At the HSE06 level, In4Ga2ScAlO12 [P1] (remark: doubtful: it includes the strain energy of another functional's geometry) shows a mixing energy relative to In2GaAlO6 and In2GaScO6 in the P1 structure of 1.570 meV per atom.